First-principles data

Formula & Space group & Functional & Size of the largest magnetic moment inside any manganese atomic sphere [μ_B] & Size of the largest magnetic moment inside any silver atomic sphere [μ_B] & Size of the largest magnetic moment inside any bromine atomic sphere [μ_B] \\
\hline
Ag3MnBr2F6 & C2/m & HSE06 & 2.54 & 0.35 & 0.15 \\